When Cu_i migration in hexagonal zirconium in P6_3/mmc, #194 is calculated with r2SCAN meta-GGA (remark: not checked against measurements; a lower path may be missing), the E_sol of Cu at the highest saddle point (μ_Cu = E_bulk) is 1.80 eV.
We ran r2SCAN meta-GGA on Mo_i migration in hexagonal titanium diboride in P6/mmm, #191 (remark: not checked against measurements; may not be converged with the cell's size) and found that its E_sol of Mo at the highest saddle point (μ_Mo = E_bulk) is 13.81 eV.